Calculated properties

compound, symmetry, system, functional, remark, vertical emission energy for radiative hole capture by the +3 state [eV]
HfZrO4, Cmmm, interstitial Ta, r2SCAN with HSE06 band edges, a lower state may be missing; an unsure finite-size correction; such peaks were too low in GaN, 2.27